- Si dangling bond back-bonded to three N atoms near the interface of Si3N4 on the polar faces of Al0.25Ga0.75N, 1.0 Å into the amorphous Si3N4 from interface 2, the N face, (000-1), of Al0.25Ga0.75N against Si3N4, total charge 0, reaction: Si-H + HCl → Si-Cl + H2: HISS (remark: one path at one site in one model; not checked against measurements) IS energy vs. isolated neutral passivated site + HCl(g) 1.47 eV, energy of the activated complex (ref. charge-neutral passivated site alone and free HCl) 2.23 eV, ΔE of the final state (reference: passivated site alone at q = 0 and free HCl) 1.37 eV, ΔE_rxn (separated reactants → separated products) 0.10 eV